Simulation summary

a (11-20)-oriented Cs<sub>2</sub>PbF<sub>6</sub> surface (P-3m1) (6.4 Å slab) was studied in DFT-PBEsol, where its E<sub>vac</sub> − E<sub>CBM</sub> equals 4.12 eV.
Within DFT (r2SCAN), the (010) surface of Ba2GeO2Te2 (P21/m) (12.8 Å film) is found to have an E<sub>vac</sub> − E<sub>CBM</sub> of 3.59 eV.
Within DFT-PBEsol, a (11-20)-oriented rock salt stannous telluride surface (Fm-3m) (4.4 Å slab) is found to have an E<sub>vac</sub> − E<sub>CBM</sub> of 3.82 eV. Experimentally, SnTe (Fm-3m) has an electron affinity of 4.2 eV (8e+20 carriers per cm³, from Al-Al2O3-SnTe junction, tunnelling).
Within DFT (r2SCAN), a (110)-oriented ZrNbO<sub>4</sub> surface (I4<sub>1</sub>md) (9.6 Å slab) is found to have an E<sub>vac</sub> − E<sub>CBM</sub> of 3.80 eV.
The (100) surface of Al6PAs5 (C2) (17.9 Å film) was studied in hybrid DFT (HSE06), where its E<sub>vac</sub> − E<sub>CBM</sub> equals 4.25 eV.
The neutral point defect V<sub>Sb</sub> (5-fold site) in a sheet of BiSb<sub>2</sub>GaSe<sub>6</sub> (20-atom host supercell) was studied in DFT (r2SCAN) (remark: doubtful), where its E<sub>vac</sub> − E<sub>CBM</sub> equals 5.36 eV.
Within hybrid DFT (HSE06), the (001) surface of monoclinic wolframite-type CuWO4 (P2/c) (7.5 Å film) (remark: not the ground state) is found to have an E<sub>vac</sub> − E<sub>CBM</sub> of 6.11 eV.
Within rVV10, a freestanding sheet of TaTe<sub>4</sub>I (P-1) (layer count 1) is found to have an E<sub>vac</sub> − E<sub>CBM</sub> of 4.66 eV.
The (10-11) surface of Ba2SeH2 (P-3m1) (6.9 Å film) was studied in DFT (r2SCAN), where its E<sub>vac</sub> − E<sub>CBM</sub> equals 1.26 eV.
A freestanding sheet of HfSn<sub>4</sub>S<sub>9</sub>Se was studied in MVS, where its E<sub>vac</sub> − E<sub>CBM</sub> equals 5.46 eV.
Within DFT-PBEsol, the (11-20) surface of GaAl4N2As3 (R3m) (5.5 Å film) (remark: doubtful: the cells may differ in a second way, such as a distortion that only some of them made, so their differences needn't come from the stated change) is found to have an E<sub>vac</sub> − E<sub>CBM</sub> of 4.67 eV.
A freestanding sheet of CaPb<sub>2</sub>O<sub>2</sub>Cl<sub>2</sub> (C2/m) (2-layer slab) was studied in vdW-DF2, where its E<sub>vac</sub> − E<sub>CBM</sub> equals 3.48 eV.
Within BEEF-vdW, a sheet of In2Sb4Se4Te5 (remark: doubtful) is found to have an E<sub>vac</sub> − E<sub>CBM</sub> of 4.93 eV.
Within WC, a (010)-oriented Ga<sub>3</sub>AlBAs<sub>5</sub> surface (Cm) (3.9 Å slab) is found to have an E<sub>vac</sub> − E<sub>CBM</sub> of 3.80 eV.
Within r²SCAN+SOC, the (100) surface of PuOF (P4/nmm) (7.8 Å film) is found to have an E<sub>vac</sub> − E<sub>CBM</sub> of 1.90 eV.
Within r²SCAN+D3(BJ), a (100)-oriented strontium dioxide surface (Cmcm) (12.9 Å slab) is found to have an E<sub>vac</sub> − E<sub>CBM</sub> of 1.32 eV.
A sheet of LuScS2Br2 (Pmm2) (2 layers) was studied in DFT (r2SCAN) (remark: doubtful), where its E<sub>vac</sub> − E<sub>CBM</sub> equals 4.54 eV.
a (100)-oriented KAg<sub>2</sub>PSe<sub>4</sub> surface (I-42m) (10.3 Å slab) was studied in DFT-PBEsol, where its E<sub>vac</sub> − E<sub>CBM</sub> equals 3.63 eV.
Within optPBE-vdW, a freestanding sheet of Hf<sub>3</sub>Zr<sub>2</sub>S<sub>8</sub>Te<sub>2</sub> (Cm) (layer count 1) is found to have an E<sub>vac</sub> − E<sub>CBM</sub> of 5.18 eV.
The (100) surface of SnGeO4 (Pmmm) (7.6 Å film) was studied in DFT (r2SCAN), where its E<sub>vac</sub> − E<sub>CBM</sub> equals 5.85 eV.
Within DFT-PBEsol, S substituting for Se (site 1 of 2) in a sheet of Sb2Se3 (1 in 18) (remark: doubtful: the result may have an error that comes from the set-up or the analysis) is found to have an E<sub>vac</sub> − E<sub>CBM</sub> of 3.94 eV.
Within HISS, a (010)-oriented Cr<sub>2</sub>Ag<sub>2</sub>SbS<sub>6</sub> surface (C2/m) (16.1 Å slab) is found to have an E<sub>vac</sub> − E<sub>CBM</sub> of 4.38 eV.
a (001)-oriented CaMgGe surface (Pnma) (4.1 Å slab) was studied in r²SCAN+rVV10, where its E<sub>vac</sub> − E<sub>CBM</sub> equals 2.18 eV.
A freestanding sheet of AsSe<sub>2</sub> (C2/m) (layer count 1) was studied in optB88-vdW, where its E<sub>vac</sub> − E<sub>CBM</sub> equals 4.26 eV.